DFT (r2SCAN) run on VRhIr (Cmcm) finished: σ_abs/V for a small spherical nanoparticle in water at λ = 400–700 nm = 6.3 μm²/μm³, σ_abs/V for a small spherical nanoparticle in water at λ = 700–1350 nm = 2.5 μm²/μm³
DFT (r2SCAN) run on MoCoGa (I4mm, tetragonal) finished: σ_abs/V for a small spherical nanoparticle in water at λ = 400–700 nm = 9.0 μm²/μm³, σ_abs/V for a small spherical nanoparticle in water at λ = 700–1350 nm = 3.2 μm²/μm³
DFT (r2SCAN) run on Y2Pd5Pt5 (Pmmm, orthorhombic) finished: σ_abs/V for a small spherical nanoparticle in water at λ = 400–700 nm = 16 μm²/μm³, σ_abs/V for a small spherical nanoparticle in water at λ = 700–1350 nm = 4.0 μm²/μm³
DFT (r2SCAN) run on ordered Ba0.5Sr2.5Au2 (C2/m, monoclinic) finished: σ_abs/V for a small spherical nanoparticle in water at λ = 400–700 nm = 50 μm²/μm³, σ_abs/V for a small spherical nanoparticle in water at λ = 700–1350 nm = 7.1 μm²/μm³
DFT (r2SCAN) run on SrMg2Au4Zn (R-3m) finished: σ_abs/V for a small spherical nanoparticle in water at λ = 400–700 nm = 14 μm²/μm³, σ_abs/V for a small spherical nanoparticle in water at λ = 700–1350 nm = 3.4 μm²/μm³
DFT (r2SCAN) run on Pt2NiAl (P4/mmm, tetragonal) finished: σ_abs/V for a small spherical nanoparticle in water at λ = 400–700 nm = 12 μm²/μm³, σ_abs/V for a small spherical nanoparticle in water at λ = 700–1350 nm = 3.3 μm²/μm³
DFT (r2SCAN) run on Ba2PdCuZn6 (Fm-3m) finished: σ_abs/V for a small spherical nanoparticle in water at λ = 400–700 nm = 16 μm²/μm³, σ_abs/V for a small spherical nanoparticle in water at λ = 700–1350 nm = 7.0 μm²/μm³
DFT (r2SCAN) run on Zr3RuN (Cmcm) finished: σ_abs/V for a small spherical nanoparticle in water at λ = 400–700 nm = 14 μm²/μm³, σ_abs/V for a small spherical nanoparticle in water at λ = 700–1350 nm = 4.9 μm²/μm³
DFT (r2SCAN) run on Sr2Pt2Ge (Fdd2, orthorhombic) finished: σ_abs/V for a small spherical nanoparticle in water at λ = 400–700 nm = 24 μm²/μm³, σ_abs/V for a small spherical nanoparticle in water at λ = 700–1350 nm = 5.4 μm²/μm³
DFT (r2SCAN) run on Sc3NiAl3Sn2 (P-62m, hexagonal) finished: σ_abs/V for a small spherical nanoparticle in water at λ = 400–700 nm = 12 μm²/μm³, σ_abs/V for a small spherical nanoparticle in water at λ = 700–1350 nm = 4.4 μm²/μm³
DFT (r2SCAN) run on Ca3Ni4Al2 (C2/m, monoclinic) finished: σ_abs/V for a small spherical nanoparticle in water at λ = 400–700 nm = 23 μm²/μm³, σ_abs/V for a small spherical nanoparticle in water at λ = 700–1350 nm = 6.0 μm²/μm³
DFT (r2SCAN) run on erbium monosilicide (Pnma, orthorhombic) finished: σ_abs/V for a small spherical nanoparticle in water at λ = 400–700 nm = 12 μm²/μm³, σ_abs/V for a small spherical nanoparticle in water at λ = 700–1350 nm = 6.9 μm²/μm³
DFT (r2SCAN) run on MgPd3H (Pm-3m, cubic) finished: σ_abs/V for a small spherical nanoparticle in water at λ = 400–700 nm = 17 μm²/μm³, σ_abs/V for a small spherical nanoparticle in water at λ = 700–1350 nm = 7.2 μm²/μm³
DFT (r2SCAN) run on SrScB12 (P4/mmm, tetragonal) finished: σ_abs/V for a small spherical nanoparticle in water at λ = 400–700 nm = 11 μm²/μm³, σ_abs/V for a small spherical nanoparticle in water at λ = 700–1350 nm = 10 μm²/μm³
r²SCAN+rVV10 run on lanthanum monotelluride (P6_3/mmc, hexagonal) finished: σ_abs/V for a small spherical nanoparticle in water at λ = 400–700 nm = 10 μm²/μm³, σ_abs/V for a small spherical nanoparticle in water at λ = 700–1350 nm = 20 μm²/μm³
DFT (r2SCAN) run on Ni5SiP (P4/mmm, tetragonal) finished: σ_abs/V for a small spherical nanoparticle in water at λ = 400–700 nm = 20 μm²/μm³, σ_abs/V for a small spherical nanoparticle in water at λ = 700–1350 nm = 3.6 μm²/μm³
DFT (r2SCAN) run on ZrCuAs2 (I4/mmm, tetragonal) finished: σ_abs/V for a small spherical nanoparticle in water at λ = 400–700 nm = 14 μm²/μm³, σ_abs/V for a small spherical nanoparticle in water at λ = 700–1350 nm = 4.7 μm²/μm³
DFT (r2SCAN) run on CaIrGa5 (P4/mmm, tetragonal) finished: σ_abs/V for a small spherical nanoparticle in water at λ = 400–700 nm = 15 μm²/μm³, σ_abs/V for a small spherical nanoparticle in water at λ = 700–1350 nm = 4.0 μm²/μm³
r²SCAN+rVV10 run on La4Bi3As (Cmmm) finished: σ_abs/V for a small spherical nanoparticle in water at λ = 400–700 nm = 10 μm²/μm³, σ_abs/V for a small spherical nanoparticle in water at λ = 700–1350 nm = 4.9 μm²/μm³
DFT (r2SCAN) run on MnNi2AuN (P4/mmm, tetragonal) finished: σ_abs/V for a small spherical nanoparticle in water at λ = 400–700 nm = 15 μm²/μm³, σ_abs/V for a small spherical nanoparticle in water at λ = 700–1350 nm = 5.5 μm²/μm³
DFT (r2SCAN) run on chromium (Pm-3n, cubic) finished: σ_abs/V for a small spherical nanoparticle in water at λ = 400–700 nm = 8.3 μm²/μm³, σ_abs/V for a small spherical nanoparticle in water at λ = 700–1350 nm = 2.6 μm²/μm³
DFT (r2SCAN) run on LaNiZnGa2 (Imm2) finished: σ_abs/V for a small spherical nanoparticle in water at λ = 400–700 nm = 18 μm²/μm³, σ_abs/V for a small spherical nanoparticle in water at λ = 700–1350 nm = 5.7 μm²/μm³
DFT (r2SCAN) run on MgPt5Au2 (I4/mmm, tetragonal) finished: σ_abs/V for a small spherical nanoparticle in water at λ = 400–700 nm = 13 μm²/μm³, σ_abs/V for a small spherical nanoparticle in water at λ = 700–1350 nm = 2.9 μm²/μm³
r²SCAN+rVV10 run on LiHg2I (Cmcm, orthorhombic) finished: σ_abs/V for a small spherical nanoparticle in water at λ = 400–700 nm = 22 μm²/μm³, σ_abs/V for a small spherical nanoparticle in water at λ = 700–1350 nm = 4.5 μm²/μm³